{"formula": "Rb₂UBr₄Cl₂", "sg": "C2/m", "xc": "r2SCAN+U", "m_e* [m_0]": 14.00}